{"formula": "rhombohedral AlLaO3", "sg": "R-3c", "case": "+2.4% shear deformation between [1-100] and [11-20]", "xc": "HSE06", "remark": "doubtful", "hole mass (harmonic mean over directions) [m_e]": 1.444}
{"formula": "Al3As6Ga2In", "sg": "P3m1", "xc": "rSCAN", "volume [Å³/atom]": 23.8}
{"formula": "LuScZr6", "sg": "P-6m2", "xc": "PBEsol", "volume [Å³/atom]": 23.0}
{"formula": "C4H12F4O2S2Sn2", "sg": "P-1", "xc": "CHGNet 0.3.0+D3(BJ) (machine-learned potential)", "lowest optical phonon at the zone centre (negative if imaginary) [cm⁻¹]": 33.33}
{"formula": "Hf7AlN2", "sg": "Fm-3m", "xc": "revTPSS", "remark": "doubtful: it includes the strain energy of another functional's geometry", "formation energy [eV/atom]": -0.81}
{"formula": "Cd3Mg2Se3Te2", "sg": "R3m", "xc": "PET-MAD-S 1.6+D3(BJ) (machine-learned potential)", "lowest optical phonon at the zone centre (negative if imaginary) [cm⁻¹]": 24.33}
{"formula": "stannite Cu2HgSe4Sn", "sg": "I-42m", "case": "(001) plane strained biaxially by -1.2%", "xc": "PET-OMAD-S (machine-learned potential)", "energy relative to the unstrained cell [meV/atom]": 1.048, "mean in-plane stress, positive in tension [GPa]": -0.607}
{"formula": "Pb8S5Se3", "sg": "Cm", "case": "Cm order with 42% unlike pairs", "xc": "r2SCAN", "calculated smallest direct gap [eV]": 0.682}
{"formula": "CoMn2Si", "sg": "I4/mmm", "xc": "LDA", "lowest optical phonon at the zone centre (negative if imaginary) [cm⁻¹]": 176.1}
{"formula": "NpFe2Si2", "sg": "I4/mmm", "xc": "PBEsol", "density [g/cm³]": 9.492, "mean distance to the nearest neighbour [Å]": 2.401, "shortest distance from Si to its first shell of neighbours [Å]": 2.247}
{"formula": "Lu4AlSiNO8", "sg": "P21/c", "xc": "r2SCAN", "bulk modulus [GPa]": 156}
{"formula": "HOScSe", "sg": "P2_1/m", "case": "keeping the LuHOSe lattice", "xc": "PBEsol", "bulk modulus [GPa]": 47}
{"formula": "Co2Ga3Pt", "sg": "P4/mmm", "case": "keeping the Ru2PtGa3 lattice", "xc": "PBEsol", "mean distance to the nearest neighbour [Å]": 2.580, "mean distance from the Co site to its 8 nearest neighbours [Å]": 2.566}
{"formula": "K3NaS2Se2Zr", "sg": "Cmm2", "xc": "PBEsol", "shear modulus (Hill average) [GPa]": 3.08, "Young's modulus (Hill average) [GPa]": 8.17, "median energy of the optical transitions [eV]": 5.597, "Poisson's ratio (Hill average)": 0.327, "longitudinal speed of sound in a polycrystal [km/s]": 2.699}
{"formula": "Co2FeMnPd8", "sg": "P-31m", "xc": "r2SCAN", "magnetic moment [μB/atom]": 1.15}
{"formula": "NTiZr3", "sg": "Pm-3m", "xc": "N12", "volume [Å³/atom]": 17.6}
{"formula": "rhombohedral Lu6MoO12", "xc": "PBEsol", "static dielectric constant": 30.2}
{"formula": "MnPdS3Se", "sg": "Cm", "case": "under uniaxial strain of +0.8% in the [010] direction", "xc": "r2SCAN+rVV10", "volume [Å³/atom]": 19.0}
{"formula": "GeO8P2Sr", "sg": "C2/m", "case": "(001) plane strained biaxially by -1.2%", "xc": "r2SCAN", "calculated smallest direct gap [eV]": 5.518}
{"formula": "NiO2", "sg": "Fm-3m", "xc": "RPA@r2SCAN", "formation energy [eV/atom]": -0.24}
{"formula": "CS2", "sg": "P42/mnm", "case": "+1.5% biaxial strain in the (001) plane", "xc": "mBEEF", "remark": "doubtful", "hole mass (harmonic mean over directions) [m_e]": 1.381}
{"formula": "Hf2NbSnS8", "sg": "P2/m", "xc": "LDA (VWN)", "calculated band gap [eV]": 0.00}
{"formula": "AgCaTe2", "sg": "P4/mmm", "xc": "PBEsol", "density of states within about 0.2 eV of the Fermi level [states/eV per atom]": 0.486, "mean Fermi velocity [10⁵ m/s]": 5.260}
{"formula": "Nb2V3Fe", "sg": "R-3m", "case": "+1.6% biaxial strain in the (0001) plane, other dimensions held", "xc": "r2SCAN", "mean distance to the nearest neighbour [Å]": 2.607, "shortest distance from V to its first shell of neighbours [Å]": 2.472, "longest distance from V to its first shell of neighbours [Å]": 2.554}
{"formula": "Co3W", "sg": "P4/mmm", "xc": "PBEsol+SOC", "magnetic moment [μB/atom]": 0.88}
{"formula": "GeNiV", "sg": "I4/mmm", "xc": "LDA", "formation energy [eV/atom]": -0.27}
{"formula": "HfRu2Ti2V2Zr", "sg": "P-4m2", "xc": "SevenNet-l3i5 (machine-learned potential)", "remark": "not the ground state", "lowest optical phonon at the zone centre (negative if imaginary) [cm⁻¹]": 63.41}
{"formula": "CuK4P2", "sg": "R-3m", "xc": "PBEsol", "density of states within about 0.2 eV of the Fermi level [states/eV per atom]": 0.552, "spin polarisation near the Fermi level [%]": -47.44, "largest spin moment on one atom [μB]": 0.154}
{"formula": "Cr6Ge6Zr", "sg": "P6/mmm", "xc": "SCAN", "density of states within about 0.4 eV of the Fermi level [states/eV per atom]": 0.723}
{"formula": "As7B3Ga4", "sg": "R3m", "case": "(0001) plane strained biaxially by +1%", "xc": "PBEsol", "volume [Å³/atom]": 19.0}
{"formula": "CuO4Sn3", "sg": "P4mm", "xc": "rev-vdW-DF2", "density of states within about 0.4 eV of the Fermi level [states/eV per atom]": 0.227}
{"formula": "Ba2Ca2As2O", "sg": "I4/mmm", "xc": "LDA", "calculated smallest direct gap [eV]": 0.417}